First-principles data

r2SCAN gives Si dangling bond back-bonded to two Si and one O near the Al₂O₃/Si(001) interface (0.6 Å into the Si from interface 2, the lower (001) face of Si against Al2O3, total charge +1, reaction: Si-H + H on an anion → bare Si + H2) (remark: one path at one site in one model; the reactants have a lower arrangement; the same calculation in HSE06 missed its lab check) an energy of the initial state relative to the neutral dangling bond alone, H2 in the gas and a hole at the valence edge of Si of 0.00 eV.
HSE06 predicts that a Si-centred dangling bond with O₂Si back-bonds near the interface of SiO₂ grown on Si(111) (1.4 Å into the amorphous SiO2 from interface 1, total charge +1, reaction: Si-H + H on an anion → bare Si + H2) (remark: one path at one site in one model; the reactants have a lower arrangement; this method missed its lab check) has an energy of the initial state relative to the neutral dangling bond alone, H2 in the gas and a hole at the valence edge of Si of -0.93 eV.
HISS gives a Si dangling bond (backed by three Si, a centre of the Pb family) near the interface of Si₄O₅N₂ on Si(001) (0.9 Å into the Si from interface 1, total charge +1, reaction: among the atoms of Si-H + H in a bond of the channel, a step that breaks Si-H and Si-H and forms Si-Si and H-H) (remark: one path at one site in one model; the H2 is bound to the site; the same calculation in HSE06 missed its lab check) an energy of the initial state relative to the neutral dangling bond alone, H2 in the gas and a hole at the valence edge of Si of -0.85 eV.
r2SCAN predicts that Si dangling bond back-bonded to two Si and one O near the HfSiO₄/Si(001) interface (0.6 Å into the Si from interface 2, the lower (001) face of Si against HfSiO4, total charge +1, reaction: Si-H + H in a bond of the channel → bare Si + H2) (remark: one path at one site in one model; the same calculation in HSE06 missed its lab check) has an energy of the initial state relative to the neutral dangling bond alone, H2 in the gas and a hole at the valence edge of Si of -0.76 eV, an energy of the transition state relative to the neutral dangling bond alone, H2 in the gas and a hole at the valence edge of Si of 0.73 eV and an energy of the final state relative to the neutral dangling bond alone, H2 in the gas and a hole at the valence edge of Si of -0.03 eV.
HISS gives a Si dangling bond back-bonded to three Si atoms near the Si₂N₂O/Si(001) interface (1.0 Å into the Si from interface 2, total charge +1, reaction: Si-H + H on an anion → bare Si + H2) (remark: one path at one site in one model; the H2 is bound to the site; the same calculation in HSE06 missed its lab check) an energy of the initial state relative to the neutral dangling bond alone, H2 in the gas and a hole at the valence edge of Si of -0.71 eV, an energy of the transition state relative to the neutral dangling bond alone, H2 in the gas and a hole at the valence edge of Si of 0.23 eV and an energy of the final state relative to the neutral dangling bond alone, H2 in the gas and a hole at the valence edge of Si of -0.01 eV.